Simulation summary

When the reaction O-H* + HfCp2Cl2 → O-Hf(C5H5)2Cl* + HCl (HfCp2Cl2 = dichlorobis(cyclopentadienyl)hafnium) on a-Al2O3 (7.2 OH/nm²) (in-plane cell area 1.11 nm², pressure of the gas 10 Pa) is calculated with transition-state theory on optB88-vdW//r2SCAN+rVV10 (remark: r2SCAN+rVV10 missed its lab check on sticking probabilities; no saddle was found; one patch of a glass that a learned potential made; the slab has a lower form; with estimated vibrations), the log10 of the site-normalised net rate (s⁻¹) at 150 °C, parallel reactions not considered is 4.1, the log10 of the site-normalised net rate (s⁻¹) at 250 °C, parallel reactions not considered is 4.1, the log10 of the site-normalised net rate (s⁻¹) at 350 °C, parallel reactions not considered is 4.0 and the log10 of the site-normalised net rate (s⁻¹) at 450 °C, parallel reactions not considered is 4.0.
We ran r2SCAN+rVV10//rev-vdW-DF2 on the surface reaction CH3C(CH2)(CH3)N_ads → CH3C(CH2)CH3_ads + N_ads on single-crystal Mo(321) (remark: the same calculation in rev-vdW-DF2 missed its lab check) and found that its activation barrier relative to the adsorbed reactant is 0.94 eV.
We ran r2SCAN-D4//ωB97X-D3(BJ) on the gas-phase ion-pair dissociation e⁻ + AgCl(PH3) → Ag(PH3)⁺ + Cl⁻ + e⁻ (remark: not checked against measurements) and found that its thermochemical onset at 0 K is 6.77 eV.
When the etch step (*Si)2(*SiH)SiF + HF(g) + HF(g) → (*Si)(*SiH)SiF2 + *SiH + HF(g) (HF breaking the Si-Si back bond, with a second HF as the proton's relay) on silicon (100)-(2×1) with a single hydrogen on each dimer atom (in-plane supercell area: 1.18 nm2) is calculated with HSE06-D3(BJ)//r2SCAN+rVV10 (remark: not checked against measurements), the joint adsorption energy of both molecules prior to reaction, with negative values for bound states is -0.69 eV, the energy of reaction between the separated reactants and the separated products is -0.64 eV, the reaction energy to the adsorbed products, referenced to the separated reactants, excluding desorption is -0.88 eV and the product desorption energy is 0.24 eV.
When wz-Al0.67Sc0.33N with a cation-site Ga concentration of 16.7% ((0001)-oriented film at -1% epitaxial strain, biaxial, one Al24Sc16Ga8N48 special quasirandom structure, uniform switching through the hexagonal layered (h-BN-type) phase) is calculated with r2SCAN (remark: the same calculation in r2SCAN+rVV10 missed its lab check; real films switch at far lower fields), the intrinsic coercive field from max. dE/dP along the path, forward switching is 27.8 MV/cm and the Ec (intrinsic, max. path slope, backward) is 27.9 MV/cm.
We ran CCSD(T)//ωB97X-D3(BJ) on the gas-phase ion-pair formation e⁻ + TaFCl → TaF⁺ + Cl⁻ + e⁻ (remark: not checked against measurements; a ground state's spin is unsure) and found that its thermochemical onset at 0 K is 9.05 eV.
When gaseous Sb(NMe2)⁻ (doublet, anion of: (dimethylamido)antimony) is calculated with ωB97X-D3(BJ), the Hirshfeld charge of the antimony atom is -0.57 e, the sum of Hirshfeld atomic charges in the dimethylamido ligand is -0.43 e, the Hirshfeld spin density on Sb is 0.86 and the NMe2 Hirshfeld spin population is 0.14.
When one Cl2 molecule in BPSG dielectric containing three boron and two phosphorus atoms per 14 silicon atoms (represented by Si28B6P4O75) (one cell's bottleneck, 11 Si/2 B/1 P/14 O ring, center 1.82 Å from nearest pristine-glass atom, min. contact 2.68 Å (Cl–O)) is calculated with r2SCAN on r2SCAN+rVV10 geometries (remark: not checked against measurements; the glass is a bond-switching model), the overall permeation barrier along the optimal minimum-energy path (MEP) through the glass, referenced to the isolated gas species is 1.52 eV and the bottleneck energy of the easiest diffusion path through the glass, relative to the most stable site is 1.60 eV.
We ran r2SCAN+rVV10 on tetragonal Hf0.5Zr0.5O2 in P42/nmc with Y at 12.5% and Ge at 6.25% of the cation sites and O vacancies at 3.12% of the O sites for charge neutrality (relaxed lattice parameters and positions (zero stress), one Hf13Zr13Y4Ge2O62 SQS, no configurational averaging) (remark: this method missed its lab check; the tetragonal cell is distorted, and is tetragonal only on average) and found that its one third of the trace of the static dielectric tensor at fixed strain is 33.5, its smallest principal value of εr^S (static) is 30.0, its intermediate principal static dielectric constant at constant strain is 33.1 and its highest principal static relative permittivity at constant strain is 37.4.
When the gas-phase protolysis Ir(Me-amd)(CO)2 + N2H4 → Ir(NH2NH)(CO)2 + HMe-amd (HMe-amd: N,N'-dimethylacetamidine, Me-amd: N,N'-dimethylacetamidinate) is calculated with PW6B95-D3(BJ)//ωB97X-D3(BJ) (remark: the same calculation in ωB97M-V missed its lab check on transition metals' reaction enthalpies), the ΔrH(298 K) is 55.4 kJ/mol.
We ran ωB97M-V/SMD//B3LYP-D4 with 12 explicit outer waters on aqueous [Co(C6H5O)(H2O)5]⁺ (octahedral, quartet, ligand bound by 1 phenolic O; ligand, in any protonation state: phenolate) and found that its Σq_IAO(outer H2O) is 0.19 e.
When methoxo(methyl)bis(methylcyclopentadienyl)hafnium adsorbed on a full inhibitor layer of butanethiol (bound by BuSH → C4H9* + S* + ½ H2; 2.7 per nm²), less one molecule per cell, on bare W(110) (1.48 nm² cell) is calculated with transition-state theory on r2SCAN+rVV10 (remark: not checked against measurements; with estimated vibrations), the molecular desorption activation energy from the local Arrhenius slope at 250 °C is 1.00 eV, the log10 of the attempt frequency for molecular desorption in s⁻¹ at 250 °C is 18.8, the log10 of the molecular desorption rate constant in s⁻¹ at 150 °C is 6.8, the log10 of the molecular desorption rate constant in s⁻¹ at 250 °C is 9.1 and the log10 of the molecular desorption rate constant in s⁻¹ at 350 °C is 10.6.